DFT results

When tetragonal BiAgCs₂Br₆ is calculated with r²SCAN+rVV10, the mean electron mass is 0.33 electron masses.
We ran PBEsol, of the electrons alone, at long wavelengths on BeCa₂Ge₂O₇ in #113 and found that its refractive index is 1.828 and its birefringence is 0.016.
When ordered CsBr₂.₂₅Cl₀.₇₅ in #160 is calculated with r²SCAN+rVV10, the energy of formation is -1.19 eV per atom.
When KI₅O₁₂ in #5 is calculated with r2SCAN, the density is 4.65 g/cm³, the energy above competing phases is 18 meV/atom and the cohesive energy is 2.72 eV/atom.